Simulation summary

orthorhombic ScNiP(010) slab in #62, d$_{slab}$ = 5.6 Å by r2SCAN → vacuum work function 4.0 eV
tetragonal CoAgAl$_2$(100) slab in #119, d$_{slab}$ = 5.5 Å by PBEsol → vacuum work function 4.5 eV
tetragonal Co$_2$NiAg(100) slab in #139, d$_{slab}$ = 7.1 Å by HSE06 → vacuum work function 3.9 eV
orthorhombic MoInO$_4$(010) slab in #65, d$_{slab}$ = 13.6 Å by r2SCAN → vacuum work function 4.9 eV
orthorhombic CsKPt$_2$O$_4$(010) slab in #38, d$_{slab}$ = 10.2 Å by PBEsol (remark: doubtful) → vacuum work function 3.5 eV
V$_2$Te$_3$, sheet by optB88-vdW → vacuum work function 4.7 eV
tetragonal Ca$_2$PdH$_4$(100) slab in #139, d$_{slab}$ = 8.8 Å by rev-vdW-DF2 → vacuum work function 3.8 eV
tetragonal Y$_3$ScAg$_2$(110) slab in #123, d$_{slab}$ = 7.5 Å by HSE06 → vacuum work function 3.1 eV
hexagonal La$_3$CSb(10$\bar{1}$0) slab in #194, d$_{slab}$ = 18.1 Å by r2SCAN+SOC → vacuum work function 3.0 eV
Ti2TaNbN4 in I4/mmm, (100) surface, 10.8 Å film by HSEsol → vacuum work function 2.9 eV
orthorhombic Ir$_5$Pt(010) slab in #65, d$_{slab}$ = 11.6 Å by vdW-DF-cx → vacuum work function 5.2 eV
orthorhombic ScZr$_2$In$_3$(100) slab in #65, d$_{slab}$ = 8.8 Å by MS0 → vacuum work function 3.9 eV